Simulation summary

Crystal  Space group  System  Method  Remark  Result
V4CrTe4  I4/m, no. 87  -  DFT-PBEsol  -  E_form -0.30 eV atom⁻¹
BaPbHgO2Br2  Cm, no. 8  -  DFT-PBEsol  without LO-TO splitting  highest Γ-point phonon frequency 560 cm⁻¹
PtAl  P63/mmc, no. 194  -  DFT (LDA)  -  V/N 16.2 A^3/atom
TaMnNi5Rh  Pmmm, no. 47  -1.6% uniaxial strain along [010]  DFT (r2SCAN)  -  near-Fermi-level density of states (DOS, window half-width ≈ 0.2 eV) 0.648 states/eV per atom; spin polarisation near the Fermi level -37.99 %; maximum site-projected spin moment 3.802 μB; ΔE vs. the undeformed cell 2.891 meV/atom; uniaxial normal stress (compression negative) -4.942 GPa